Simulation summary

rev-vdW-DF2 gives adsorbed HN(CH$_3$)$_2$ on Al/Sc-terminated Al$_3$Sc(111) a shortest bond from adsorbate N to surface Sc of 2.41 Å and a C-N bond length within the adsorbate of 1.48 Å.